DFT results

r²SCAN run on hexagonal NiSn (10-10) surface (P63/mmc) (remark: on (10−10), nearest to Ni and Sn) finished: barrier to splitting adsorbed H2O in r2SCAN = 0.79 eV, barrier to splitting gaseous H2O in r2SCAN = 0.54 eV, energy of H2O's fragments side by side in r2SCAN = -0.67 eV, transition-state energy for splitting H2O in r2SCAN = 0.536 eV
r2SCAN+rVV10 run on AgCuZnGeTe4 (I-4) finished: computed band gap = 0.43 eV